Crystal & Space group & Case & Method & Result & experiment \\
\hline
ZnIn$_5$S$_8$ & F$\bar{4}$3m & - & r2SCAN & line resistivity at 8 nm linewidth and 300 K (square cross-section, r2SCAN with any spin-orbit coupling correction) 104.7 μΩ-cm; Drude relaxation time at room temperature 8.0 fs; electrical resistivity due to phonon scattering at 77 K in the Ziman approximation, using r2SCAN with any correction for spin-orbit interaction 10.99 μΩ-cm; ħω_p (r²SCAN) 2.91 eV; d ln ρ$_e$-ph/dT at room temperature (r2SCAN, SOC-corrected where applicable) 0.371 % per K; ratio of worst-direction to best-direction resistivity in r2SCAN, after any SOC correction 1.00 & - \\
CaGeN & P$\bar{3}$m1 & - & r2SCAN & bulk modulus B$_0$ 76 GPa & - \\
Na$_2$ZnGeO$_4$ & Pc & - & r2SCAN & modulus of rigidity 30 GPa; E 79 GPa & - \\
HfCu$_6$Al$_6$ & Immm & - & r2SCAN & volume 13.7 Å^3/atom & - \\
GaGe$_2$Sb & I$\bar{4}$2d & start: HSE06 & GW (G0W0@HSE06) & calculated band-gap energy 0.43 eV & - \\
Cd$_2$SnGeP$_4$ & I$\bar{4}$ & - & full matrix elements in PBEsol, on HSE06's bands & electron mobility calculated with full electron–phonon matrix elements 4000 cm²/Vs & - \\
MgMn$_2$SnO$_6$ & R3 & - & HSE06, on the structure from r²SCAN & electronic dielectric constant 7.13 & - \\
chromium(III) selenide & P$\bar{3}$1c & - & r2SCAN & formation energy from the elements -0.83 eV per atom & Cr2Se3 (γ): formation enthalpy -246.7 kJ/mol (298.15 K, from Gibbs energy at 453 K and calorimetric entropies, electrochemical cell) \\